HSE06 run on wurtzite aluminum nitride, Na(Al), charge -1, spin 1/2, about Cs symmetry, nucleus: Al with 4 N at 1.88 to 1.90 Å, 4.57 Å from the atom with the most spin, mean of 2 alike (remark: the isotropic part lacks core polarization) finished: smallest-magnitude principal value of the ²⁷Al hyperfine tensor = -0.79 MHz, intermediate-magnitude principal value of the ²⁷Al hyperfine tensor = -0.80 MHz, largest-magnitude principal value of the ²⁷Al hyperfine tensor = 3.28 MHz